oxygen vacancy in amorphous In–Ga–Zn–O (In:Ga:Zn = 3:1:1) (6-site average, 2 In + 2 Zn around O) was studied in HSE06 (remark: a learned potential made the glass; not checked against measurements; the RPA puts such levels lower in energy; leaves out sites that trap nothing; some of its traps are shallow in r2SCAN, and may ionise in a larger cell), where its transition level ε(2+/0) measured down from the CBM equals -0.33 eV, its position of the +2/0 charge-state transition below the conduction band bottom, once each charge state has taken any downhill hop equals -0.63 eV and its depth of the +2/0 charge-transition level below the conduction-band minimum, same site for both charge states equals -0.28 eV.